Relaxed structures from a DFT study of one impact of a neutral 5 eV O atom on a rearranged form of amorphous Si3N4 with NH2 and NH; incident along the normal, on a line that passes 1.12 Å from N 4.2 Å below the top and 0.41 Å from Si 5.2 Å below the top

They can include metastable forms, forms that only their symmetry keeps from distorting, and reference structures, such as a clean host or a free molecule. Many lattices were held, and may come from another functional. Learned potentials proposed many of the starting structures, and made any amorphous part.

A slab after an impact (56 H, 92 N, 1 O and 62 Si atoms), relaxed in r2SCAN with the first 54 atoms held:
211
Lattice="-10.1355 10.8538 0 -11.3213 -10.8538 0 0 0 24.2" pbc="T T F"
H -9.133 -6.306 2
H -8.54 4.547 2
H -11.556 -6.593 2.169
H -15.703 2.331 2.18
H -4.975 2.331 2.18
H -10.963 4.261 2.169
H -18.052 -3.519 2.398
H -7.324 -3.519 2.398
H -15.069 -2.802 2.417
H -4.34 -2.802 2.417
H -17.973 2.948 2.589
H -7.245 2.948 2.589
H -15.792 -0.397 2.727
H -5.063 -0.397 2.727
H -16.229 4.859 2.786
H -5.5 4.859 2.786
Si -10.314 -6.276 2.898
Si -9.721 4.578 2.898
H -9.366 -2.286 3.009
H -8.773 8.568 3.009
H -11.715 -9.051 3.179
H -11.122 1.802 3.179
N -7.587 -3.935 3.282
N -6.995 6.919 3.282
N -13.239 -4.598 3.483
H -19.083 -0.472 3.474
H -8.355 -0.472 3.474
Si -16.265 1.868 3.478
Si -5.536 1.868 3.478
N -17.746 2.662 3.536
N -7.018 2.662 3.536
N -12.646 6.255 3.483
H -10.863 -1.938 3.608
N -15.983 0.144 3.553
N -5.254 0.144 3.553
H -12.725 0.884 3.606
H -1.996 0.884 3.606
H -10.27 8.916 3.608
N -10.362 -4.662 3.706
Si -14.621 -3.364 3.714
Si -3.893 -3.364 3.714
N -9.769 6.191 3.706
N -13.318 0.096 3.828
N -2.59 0.096 3.828
Si -6.53 -5.104 3.882
Si -9.091 -3.468 3.867
Si -5.938 5.75 3.882
Si -8.498 7.385 3.867
N -11.715 -2.3 4.019
N -11.122 8.554 4.019
N -10.128 -7.307 4.276
N -9.535 3.546 4.276
N -18.792 -0.411 4.433
N -8.064 -0.411 4.433
Si -11.816 -3.991 4.258
Si -11.229 6.855 4.276
Si -11.403 -8.488 4.513
N -5.151 -4.248 4.548
Si -10.863 2.41 4.538
N -15.876 -4.254 4.573
N -12.879 -7.597 4.733
Si -13.219 -5.888 4.745
Si -14.777 0.464 4.664
Si -4.045 0.46 4.657
Si -8.44 -7.42 4.782
N -14.261 -2.107 4.791
N -3.519 -2.106 4.798
Si -12.773 -1.191 4.816
Si -2.035 -1.187 4.816
N -15.09 2.161 4.795
N -4.34 2.16 4.782
N -12.36 3.322 4.815
Si -7.839 3.439 4.804
Si -12.743 5.034 4.839
N -7.462 -5.988 5.087
N -6.844 4.891 5.151
N -8.943 -3.022 5.548
N -10.84 -9.776 5.592
Si -7.848 -1.601 5.632
Si -19.251 0.783 5.622
Si -8.564 0.769 5.618
N -10.291 1.079 5.6
Si -3.079 2.979 5.627
N -8.391 7.839 5.558
N -14.58 -6.173 5.737
N -12.203 -4.881 5.699
Si -18.603 -1.606 5.653
Si -13.892 3.013 5.705
N -11.674 6.018 5.747
N -14.126 4.734 5.899
N -6.317 -2.177 6.02
N -7.754 2.24 6.011
N -18.441 2.26 6.011
N -17.086 -2.232 6.076
Si -15.413 -1.856 6.069
Si -4.653 -1.83 6.073
Si -15.306 -4.7 6.17
Si -4.833 -4.624 6.241
N -15.084 -0.153 6.286
N -4.333 -0.13 6.289
N -12.488 -0.466 6.416
N -1.738 -0.43 6.406
Si -7.36 -5.773 6.808
N -18.787 -0.328 6.83
N -8.073 -0.348 6.821
Si -6.885 5.104 6.915
Si -10.98 0.143 6.974
Si -0.226 0.169 6.973
Si -9.355 -3.828 7.091
N -14.925 -3.196 7.067
N -4.202 -3.172 7.105
N -13.401 2.103 7.118
N -2.614 2.13 7.084
Si -8.837 7.046 7.115
N -6.255 -4.574 7.248
N -8.977 -5.54 7.31
Si -13.755 0.362 7.27
Si -3.004 0.396 7.26
N -8.538 5.305 7.277
Si -12.055 -5.148 7.371
Si -11.537 5.726 7.422
O -16.087 -5.293 7.482
Si -6.628 -2.908 7.614
H -16.215 1.016 7.631
H -5.542 1.034 7.59
Si -17.889 2.462 7.648
N -16.807 3.732 7.552
N -11.536 -6.777 7.719
N -10.944 -3.896 7.737
Si -17.428 -2.838 7.714
Si -7.275 2.414 7.677
N -6.317 3.745 7.702
N -10.415 -1.266 7.755
N -11.043 4.08 7.759
N -5.973 6.309 7.759
N -10.416 6.978 7.809
N -9.85 9.619 7.779
Si -12.583 -8.148 8.13
N -8.287 -2.899 8.133
N -7.781 8.02 8.143
Si -12.055 2.681 8.161
H -5.427 3.759 8.171
N -11.545 -9.529 8.29
Si -17.932 -0.164 8.333
Si -7.2 -0.211 8.313
N -16.964 1.204 8.314
N -6.27 1.186 8.304
N -11.037 1.274 8.307
Si -9.924 -6.598 8.379
N -13.402 -4.943 8.428
H -16.221 3.919 8.358
Si -9.418 4.222 8.391
N -12.894 5.936 8.486
N -9.147 -8.129 8.629
Si -14.141 -3.429 8.591
Si -11.332 -2.461 8.569
N -8.689 2.655 8.622
Si -13.574 7.479 8.636
Si -10.77 8.437 8.608
N -6.234 -1.587 8.675
N -16.986 -1.535 8.737
N -12.927 -2.249 8.809
H -5.273 -1.289 8.804
N -12.363 8.662 8.831
H -13.684 -5.792 8.937
Si -9.202 -1.594 8.938
H -16.016 -1.262 8.854
N -14.144 0.048 8.941
N -3.408 0.117 8.934
Si -19.969 -1.532 8.967
H -13.143 5.107 9.032
Si -10.111 -9.426 9.33
H -14.734 0.788 9.324
H -4.034 0.845 9.283
Si -9.591 1.336 9.335
N -8.526 -0.082 9.418
N -19.258 -0.029 9.428
N -13.381 -7.654 9.583
N -12.806 3.17 9.641
Si -13.831 -1.342 9.932
Si -3.117 -1.262 9.947
H -2.773 2.562 9.922
N -10.156 -6.01 10
N -14.878 -2.757 10.016
N -10.338 -2.302 9.996
N -9.565 4.797 10.024
N -9.786 8.638 10.038
H -10.795 -5.223 10.092
N -4.159 -2.68 10.064
H -13.381 2.479 10.116
H -9.948 5.734 10.125
H -15.835 -2.819 10.339
H -12.165 3.585 10.314
H -12.746 -7.448 10.354
H -5.119 -2.719 10.381
H -9.302 -5.798 10.514
H -10.123 -3.063 10.63
H -8.702 4.735 10.561
H -9.576 7.91 10.71
N -10.604 -9.028 10.924
N -10.077 1.609 10.958
H -10.471 -8.05 11.178
H -10.253 2.581 11.207
N -13.398 -0.78 11.464
N -2.669 -0.672 11.464
H -12.685 -0.057 11.52
H -2.003 0.094 11.505
H -10.235 -9.638 11.648
H -9.441 1.202 11.638
H -13.303 -1.441 12.225
H -2.536 -1.318 12.233
